DFT results

Calculations on the neutral complex [B(C2H3O2)2(OH)(H2O)] in water (tetrahedral, singlet, ligand bound by 2 carboxyl O; ligand, in any protonation state: acetate) with B3LYP-D4/C-PCM with 12 explicit outer waters yield an average bond distance between B and the carboxyl O of the ligand of 1.484 angstrom, an average B–O distance to the hydroxo ligands of 1.434 angstrom, a mean B–O(water) bond distance of 1.501 angstrom, a number of H-bonds donated by the solute to the outer waters of 2 and a number of H-bonds accepted from outer-shell waters of 4.